First-principles data

Q: What does PW91 give for a sheet of MoW3S2Se6 (+2% biaxial strain in its plane) (remark: doubtful)?
A: The ionization potential (IP) is 5.57 eV.

Q: What does PBE+rVV10L give for an ultrathin sheet of Ti₂Se₃S (under an in-plane biaxial strain of +4.5%)?
A: The ionization potential (IP) is 6.30 eV.